Simulation summary

| Formula | Space group | Case | Theory | Direction-averaged surface stress (tensile positive) [N/m] |
|---|---|---|---|---|
| Li2PtIn(1 1 0) surface | F-43m, no. 216 | top layer Li2PtIn, then Li2PtIn | r²SCAN | 0.3 |
| Co2FeSi | Fm-3m | (111) surface, ending in half a plane of Fe over Co | r²SCAN | 3.3 |
| URuSb2(1 0 1) surface | P4/nmm, no. 129 | top layer Sb, then RuSb | r²SCAN | 1.4 |
| Fe3Ir(1 1 0) surface | Fm-3m, no. 225 | top layer Fe3Ir, then Fe3Ir | r²SCAN | 2.6 |
| BaLa2PdO5(1 0 0) surface | P4/mbm, no. 127 | top layer La, then 2 O | r²SCAN | 0.2 |
| LaGe5 | Immm | (011) surface, ending in half a plane of La over Ge | r²SCAN | 0.4 |
| Cr3Si4(1 0 1) surface | I4/mmm, no. 139 | top layer Si, then Cr, Si, Cr, Si and Cr | r²SCAN | 2.4 |
| Sc6GeTe3Se2(1 3 1) surface | C2/m, no. 12 | top layer Sc, then Sc4GeTe3Se2 | r²SCAN | 1.7 |
| Ba3GaSb3(1 0 0) surface | Pnma, no. 62 | top layer 3 Ba (out of Ba3Sb3), then 3 Sb (out of Ba3Sb3), 2 Ga, Ba3Sb3, Ba3Sb3, 2 Ga, Ba3Sb3, Ba3Sb3 and 2 Ga | r²SCAN+rVV10 | 0.4 |
| Bi2OS2 | Cmc21 | (150) surface, ending in half a plane of O2S2 over Bi | r²SCAN | -0.2 |
| Ti3TaC4(1 1 0) surface | Pm-3m, no. 221 | top layer a half-occupied layer of Ti2C2, then TiTaC2 | r²SCAN | 0.7 |
| MoPt2-type VPt2(0 1 1) surface | - | top layer Pt, then V | r²SCAN | 2.1 |
| C14 MgZn2(10-11) surface | - | top layer a half-occupied layer of Zn, then 2 Zn | r²SCAN | 1.7 |
| La2Zn17(10-11) surface | R-3m, no. 166 | top layer a half-occupied layer of Zn, then LaZn2 | r²SCAN | 0.6 |
| Au2TiTe3 | C2/m | (010) surface, ending in Au2TiTe3 over Au2TiTe3 | r²SCAN+rVV10 | 0.3 |
| TiW(0 1 1) surface | P2_1/m, no. 11 | top layer Ti, then W | r²SCAN | 2.6 |
| C4H16I4N2O2Pb(0 0 1) surface | P2_1/c, no. 14 | top layer H, then HI | r²SCAN+rVV10 | 0.0 |
| Nb3VS6(0001) surface | P6_322, no. 182 | top layer a half-occupied layer of V, then 3 S | r²SCAN | -0.1 |
| Hf2NiP(0 0 1) surface | P2_1/m, no. 11 | top layer Hf, then P | r²SCAN | -1.8 |
| Ba6In2O | Fm-3m | (111) surface, ending in Ba3In over O | r²SCAN | 0.3 |
| Ca5GeSe6(1 3 1) surface | C2/m, no. 12 | top layer Ca5GeSe6, then Ca5GeSe6 | r²SCAN+rVV10 | 0.8 |
| YSc | Pmma | (100) surface, ending in YSc over YSc | r²SCAN | 0.8 |
| KAuS5(1 1 0) surface | Ibam, no. 72 | top layer 2 S, then a half-occupied layer of K and S | r²SCAN | 0.1 |
| ordered Mg0.5Zn0.5Te(1 0 2) surface | I-42d, no. 122 | top layer Te, then Mg2Zn2Te2 | r²SCAN+rVV10 | 0.3 |
| Mg4Rh3Cu(1 0 1) surface | I4/mmm, no. 139 | top layer a half-occupied layer of Cu, then Mg | r²SCAN | 1.5 |
| CuHgSCl(0 1 1) surface | Pmma, no. 51 | top layer Cl, then HgS2 | r²SCAN+rVV10 | -0.1 |
| CrSnO4(1 0 0) surface | Cmmm, no. 65 | top layer O, then CrSnO2 | r²SCAN | 1.0 |
| YRhB4(0 1 0) surface | Pbam, no. 55 | top layer 2 B, then Y | r²SCAN | 0.1 |
| YNi2B2 | C2/c | (310) surface, ending in NiB2 over Y | r²SCAN | 2.3 |
| Ti3VC2(1 1 0) surface | Imma, no. 74 | top layer a half-occupied layer of C, then Ti | r²SCAN | 0.2 |
| HfMnSb2(01-11) surface | P-3m1, no. 164 | top layer a half-occupied layer of Mn, then Sb | r²SCAN | -0.1 |
| AgB4O6F(0 0 1) surface | C2, no. 5 | top layer O, then BO | r²SCAN | 0.2 |